First-principles data

With DFT (PBEsol), we obtain for the band of the torsion of CH3 bonded to C (one mode per cell) at the reacting site after the step O-H* + Mo(NtBu)2(NMe2)2 → O-Mo(NtBu)2(NMe2)* + HNMe2 on hydroxylated α-cristobalite SiO2(101) (single silanols, 4.9 OH/nm²) (supercell cross-section 1.6 nm²) (remark: not checked against measurements; the product may have lower forms) an infrared intensity per cell for polarization perpendicular to the surface of 0.4 km/mol.